Computed values

At the r2SCAN+U level, CuFeTeO6 in P42nm shows a saturation magnetisation μ_0M_s of 0.37 T.
According to r2SCAN+rVV10, Zr4PTe5 in C2/m has an imaginary part of the interband dielectric function at 3 eV of 8.3 and an imaginary part of the interband dielectric function at 5 eV of 9.4.
At the r2SCAN level, PdZrF$_6$ in No. 148 shows a Zr–F nearest-neighbor distance of 2.02 Å and a Pd–F nearest-neighbor distance of 2.17 Å.
At the r2SCAN level, La$_2$HfPd$_9$ in No. 123 shows a reflectivity (450 nm) of 53 %, a reflectivity (550 nm) of 57 %, a reflectivity (633 nm) of 54 % and a reflectivity (650 nm) of 53 %.